Computed values

AlMoO4 (C2/m); DFT-r2SCAN; energy of formation: -2.6 eV/atom